crystal  symmetry  method  remark  energy of mixing ΔE$_{mix}$ (reference states: Ge$_{3}$N$_{4}$ and Sn$_{3}$N$_{4}$, both in space group P63/m) [meV atom⁻¹]
Sn$_{2}$GeN$_{4}$  P2$_{1}$/m  HSE06+D3(BJ)-ATM  doubtful: it includes the strain energy of another functional's geometry  37.52
ordered Sn$_{2.5}$Ge$_{0.5}$N$_{4}$  Pm  HSE06+D3(BJ)-ATM  doubtful: it includes the strain energy of another functional's geometry  34.03